Within ωB97M-V/SMD//B3LYP-D4, the intermediate in the aqueous cleavage of the Si-C bond of SiF3-CF3 (a cluster model of a low-k film, as made or after a plasma) by HF (3 further explicit waters, etchant at 1 mol/L, associative path; at this point: adduct) is found to have a Si-C WBO (bond to leaving group) of 0.63, a partial charge on the central Si from IAO population analysis of 1.95 e and an IAO charge q(C) of the leaving atom of 0.54 e.